{"formula": "AlBAs2", "sg": "R3m", "case": "-0.75% biaxial strain in the (0001) plane", "xc": "PBEsol", "remark": "doubtful: the gap is so narrow that the bands may be inverted", "orientationally averaged effective hole mass (harmonic average) [m0]": 0.229}